{"formula": "wurtzite aluminium nitride", "case": "Pt at the Al position, charge -1, spin 1, about Cs symmetry, nucleus: Al with 4 N at 1.82 to 1.90 Å, 3.04 Å from the atom with the most spin, mean of 2 alike", "xc": "DD-PBE0 on HSE06 geometries", "aluminum-27 nuclear quadrupole coupling eQV_zz/h [MHz]": -5.14, "spin-up minus spin-down electron count in the atom's Voronoi cell [electrons]": 0.012}
{"formula": "corundum (aluminium oxide)", "case": "vacancy–Y defect pair (V_{Al}–Y_{Al}), charge 0, spin 1/2, about C1 symmetry, nucleus: Al with 6 O at 1.82 to 2.00 Å, 1.87 Å from the atom with the most spin", "xc": "DD-PBE0 on HSE06 geometries", "remark": "a lower, rearranged state exists", "aluminum-27 nuclear quadrupole coupling eQV_zz/h [MHz]": -2.72, "spin-up minus spin-down electron count in the atom's Voronoi cell [electrons]": -0.007}